monoclinic Ag2BaSiSe2S2 (C2, No. 5)
functional: r2SCAN+SOC
undoped Seebeck coefficient with scattering by density of states (600 K): -516 μV/K
undoped Seebeck coefficient with scattering by density of states (900 K): -315 μV/K